DFT results

Within PBE0-D3(BJ)//ωB97X-D3(BJ), the gas-phase ion-pair formation e⁻ + AsH2(OMe) → AsH2⁻ + OCH3⁺ (rearranged) + e⁻ (remark: not checked against measurements) is found to have a thermochemical threshold at 0 K of 8.85 eV. Within r2SCAN-D4//ωB97X-D3(BJ), the gas-phase dissociative ionization e⁻ + SiFCl3 → SiCl3 + F⁺ + 2 e⁻ (remark: not checked against measurements) is found to have a thermochemical threshold at 0 K of 23.95 eV.